Simulation summary

With r2SCAN+rVV10, we obtain for TiO2 (rutile phase, 8-f.u. supercell, 1 Ti replaced with Si) (pseudomorphic (110) layer, equibiaxial strain 0%, crystal symmetry C2/m) (remark: not checked against measurements; for one orientation of the dopants) a Si effective coordination number of 5.9, a largest silicon shift from the ideal position of 0.00 Å and a largest oxygen shift from the ideal position of 0.16 Å.
Calculations on Si-doped tetragonal HfO2 (P42/nmc) with 6.25% of the cation sites substituted (epitaxial constraint: polar phase (111), biaxial strain -2%, orientation of lowest energy for this phase, 1 SQS, Hf30Si2O64) with r2SCAN+rVV10 (remark: the tetragonal cell is distorted, and is tetragonal only on average) yield an effective coordination number of silicon of 4.0, a mean interatomic distance from Si to its bonded neighbors of 1.668 Å, an effective coordination number of hafnium of 6.4, a mean interatomic distance from Hf to its bonded neighbors of 2.121 Å, an effective coordination number of oxygen of 3.0 and a mean interatomic distance from O to its bonded neighbors of 2.064 Å.